DFT results

| Formula | Symmetry | Functional | Maximum ρλ over the transport axes [×10⁻¹⁶ Ω m²] |
|---|---|---|---|
| Y6RuAg5 | Cmmm, no. 65 | r2SCAN | 17.2 |
| MnCoB2 | Pmn2_1, no. 31 | r2SCAN | 81.1 |
| BaPdSi2 | Pmmn, no. 59 | r2SCAN | 251 |
| NbTeSe2 | P2/m | r2SCAN+rVV10 | 85.1 |
| LaMg2Au2Zn2 | R-3m, no. 166 | r2SCAN | 16.6 |
| Cu3Ag | C2/m, no. 12 | r2SCAN | 8.58 |
| NiPtAu2 | P4mm, no. 99 | r2SCAN | 23.2 |
| Zr13Bi3 | Amm2, no. 38 | r2SCAN | 51.6 |
| Ta4W2Al3C3 | C2/c, no. 15 | r2SCAN | 45.7 |
| Ba2Mg12Pt7 | P-6 | r2SCAN | 33.7 |
| BaAu2Si2 | Fddd, no. 70 | r2SCAN | 39.2 |
| CaPdAs | Pnma, no. 62 | r2SCAN | 30.8 |